We ran r2SCAN on a Ga atom (bonded to 5 O; 3.95 Å from the defect) at an O vacancy (charge 0; the missing O was bonded to 1 In, 1 Ga and 2 Zn; nearest metals Zn at 1.7 Å, Ga at 1.8 Å, Zn at 2.3 Å, In at 2.4 Å and Zn at 2.9 Å) in amorphous InGaZnO4 (cooled at 3 K/ps) (remark: not checked against measurements; a learned potential made the glass; with the core hole its sign may differ) and found that its Ga 1s binding energy shift in the initial-state approximation, relative to the Ga mean in the pristine film is -0.18 eV and its Ga 1s binding energy shift in the initial-state approximation, relative to the same atom without the defect is -0.10 eV.